Simulation summary

- ordered Sn₀.₅Ge₀.₅S₀.₂₅Te₀.₅Se₀.₂₅ (space group #6): r2SCAN meta-GGA (remark: doubtful: it includes the strain energy of another functional's geometry) energy of mixing from Sn2Ge2SSe3 and Sn2Ge2STe3 in the Pm structure 16.12 meV/atom
- ordered Sn₀.₅Ge₀.₅S₀.₂₅Te₀.₂₅Se₀.₅ (space group #6): HSE06 hybrid DFT (remark: doubtful: it includes the strain energy of another functional's geometry) energy of mixing from Sn2Ge2SSe3 and Sn2Ge2STe3 in the Pm structure -0.916 meV/atom